Simulation summary

Compound & Symmetry & System & Method & Ionization energy [eV] \\
\hline
WSSe & #58 & 2D sheet, 1-layer & mTASK & 5.3 \\
ZrAg2Sr2S5 (0 1 0) surface & #12 & 5.8 Å thick film & HSE06 & 5.2 \\